compound	case	method	remark	result
free-standing (01-11) film of hexagonal La2O3, space group P-3m1, 6 cation layers thick	indices based on a 3.9 × 3.9 × 6.1 Å unit cell, 2×1 supercell, coverage of 8 H2O per 55 Å² on each side	r²SCAN+rVV10	not checked against measurements; some molecules are loosely bound and turn easily; sensitive to the arrangement of H; the k-mesh can miss a band edge	electron affinity measured from the bulk E_C to the mean of the two surface vacuum levels 0.92 eV
free-standing (-111) slab of monoclinic (P21/c) HfO2 with 5 cation layers	adsorbate density 6 H2O/44 Å² on each face	one-shot HSE06 on r²SCAN+rVV10 orbitals and geometries	not checked against measurements; some molecules are loosely bound and turn easily; sensitive to the arrangement of H; the k-mesh can miss a band edge	mean electron affinity of the two faces 0.63 eV